Compound; System; Method; Remark; Result
the reaction chd* → cyclo[CH2CHCHCHCHCH]* + H* on Ru(0001) precovered with 2.0 CH2CHCHCH2 per nm²; 1.02 nm² cell, chd: 1,3-cyclohexadiene; rev-vdW-DF2; "this method missed its lab check on clean surfaces' barriers; the barrier may be too high, as the path starts above the reactants' lowest state"; "intrinsic activation energy of the surface step, from the adsorbed reactant 0.37 eV; ΔETS relative to the clean surface (gas-phase reference for both) 0.85 eV"
decomposition of SiH₃Cl* to SiH₂Cl* + H* over Co/Si-terminated CoSi(100) in the presence of preadsorbed atomic chlorine (8.5 atoms/nm²); lateral cell area: 1.17 nm²; rev-vdW-DF2; "this method missed its lab check on clean surfaces' barriers; the surface itself rearranges; an adsorbed state may be short-lived"; intrinsic activation energy of the surface step, from the adsorbed reactant 0.86 eV
reaction Ni(CH2CHCH2)(Cp)* → Ni(cyclo[CCHCHCHCH])(CH2CHCH2)* + H* on Ni/Si-terminated NiSi(111) precovered with 5.2 Cl per nm²; lateral cell area: 1.16 nm²; optB88-vdW//rev-vdW-DF2; "the same calculation in rev-vdW-DF2 missed its lab check on clean surfaces' barriers; the layer rearranges into a higher form than its reference, and a lower one may exist; the search may have missed a lower arrangement of the layer"; "intrinsic activation energy of the surface step, from the adsorbed reactant 1.16 eV; transition-state energy relative to the gas-phase reactant 0.30 eV"
reaction Sc(Me-amd)3* → Sc(Me-amd)2* + Me-amd* on Sc/Si-terminated ScSi(010) (axes c < a < b); Me-amd: N,N'-dimethylacetamidinate; optB88-vdW//rev-vdW-DF2; "the same calculation in rev-vdW-DF2 missed its lab check; DFT didn't follow the whole path"; "intrinsic activation energy of the surface step, from the adsorbed reactant 0.85 eV; transition-state energy relative to the gas-phase reactant -3.46 eV"
HBr(ad) → Br(ad) + H(ad) on the Si-terminated tetragonal MoSi₂(112) slab pre-dosed with 6.5 Br per nm²; lateral cell area: 1.24 nm²; optB88-vdW//rev-vdW-DF2; "the same calculation in rev-vdW-DF2 missed its lab check on clean surfaces' barriers; the surface itself rearranges; the layer has a lower arrangement that the search missed"; intrinsic activation energy of the surface step, from the adsorbed reactant 0.46 eV
bond-breaking step MoO₂I₂* → MoO₂I* + I* on oxygen-precovered molybdenum (321), 10.8 O nm⁻²; lateral cell area: 1.11 nm²; r²SCAN+rVV10//rev-vdW-DF2; "the same calculation in rev-vdW-DF2 missed its lab check on clean surfaces' barriers; the layer rearranges into a higher form than its reference, and a lower one may exist; it may split as it lands"; intrinsic activation energy of the surface step, from the adsorbed reactant 0.49 eV
reaction Ni(iPr-dad)2* → Ni(CH3CH(CH2)NCHCHNCH(CH3)CH3)(iPr-dad)* + H* on Al-terminated NiAl(100); iPr-dad: 1,4-diisopropyl-1,4-diazabutadiene; rev-vdW-DF2; this method missed its lab check; "intrinsic activation energy of the surface step, from the adsorbed reactant 1.15 eV; transition-state energy relative to the gas-phase reactant -1.49 eV"
elementary step CpH* → (Cp)* + H* on the Al termination of Ni₂Al₃(101̄1); -; RPBE//rev-vdW-DF2; -; "intrinsic activation energy of the surface step, from the adsorbed reactant 0.73 eV; transition-state energy relative to the gas-phase reactant -0.30 eV"
dissociation of adsorbed HI into adsorbed H and I on Si-terminated CoSi₂(111) precovered with 7.2 I per nm²; lateral cell area: 1.12 nm²; optB88-vdW//rev-vdW-DF2; the same calculation in rev-vdW-DF2 missed its lab check on clean surfaces' barriers; "intrinsic activation energy of the surface step, from the adsorbed reactant 0.14 eV; activation energy of the reverse reaction from the separately adsorbed products 0.71 eV; transition-state energy relative to the gas-phase reactant -0.33 eV"
reaction Hf(HCl)Cp(NH)Cl2* → HfCp(NH)Cl2* + HCl* on Hf/N-terminated HfN(100); -; RPBE//rev-vdW-DF2; "an adsorbate's ring lies on the surface, and has nearly left its metal; the barrier may be far too high, as the path may not begin at the reactant's lowest pose; only an estimate, as no saddle converged; a reactant or product has no intact minimum"; intrinsic activation energy of the surface step, from the adsorbed reactant 0.11 eV
the reaction RuF* → Ru* + F* on Al/Ru-terminated RuAl(110); -; rev-vdW-DF2; "this method missed its lab check; the saddle has no imaginary mode on a rigid slab"; intrinsic activation energy of the surface step, from the adsorbed reactant 0.42 eV
reaction Sc(N(CH3)2)3* → Sc(CH3NCH2)(N(CH3)2)2* + H* on Al/Sc-terminated Al3Sc(111) precovered with 10.3 Sc per nm²; lateral cell area: 2.03 nm²; RPBE//rev-vdW-DF2; the program warned about an electronic state; "intrinsic activation energy of the surface step, from the adsorbed reactant 0.74 eV; transition-state energy relative to the gas-phase reactant -2.37 eV; ΔETS relative to the clean surface (gas-phase reference for both) -2.53 eV"
SiH₂Cl₂(ads) → SiHCl₂(ads) + H(ads) on TiSi₂(111) (C54 phase, Si termination, I precoverage 5.9 nm⁻²); lateral cell area: 1.36 nm²; rev-vdW-DF2; "this method missed its lab check on clean surfaces' barriers; the surface itself rearranges; the layer rearranges into a lower form than its reference; the layer has a lower arrangement that the search missed; counts from the reactant's rearranged layer; the top may be too high, as its layer is in a higher form than the reactant's"; intrinsic activation energy of the surface step, from the adsorbed reactant 1.18 eV
SiHF₂(ads) → SiF₂(ads) + H(ads) on Ti₅Si₃(0001) with mixed Si/Ti termination; -; rev-vdW-DF2; "this method missed its lab check; the program warned about an electronic state"; intrinsic activation energy of the surface step, from the adsorbed reactant 0.33 eV
reaction Mo(HN(CH3)2)(N(CH3)2)3(NH2)* → Mo(N(CH3)2)3(NH2)* + HN(CH3)2* on Mo/N-terminated β-Mo2N(001); -; optB88-vdW//rev-vdW-DF2; "the same calculation in rev-vdW-DF2 missed its lab check; the barrier may be too low, as DFT didn't follow the whole path"; intrinsic activation energy of the surface step, from the adsorbed reactant 0.70 eV
conversion of the ring species cyclo[CH₂CHCHCHCHCHCHCH]* to cyclo[CCHCH₂CHCHCHCHCH]* with release of H* onto Rh(100); -; r²SCAN+rVV10//rev-vdW-DF2; the same calculation in rev-vdW-DF2 missed its lab check; intrinsic activation energy of the surface step, from the adsorbed reactant 0.65 eV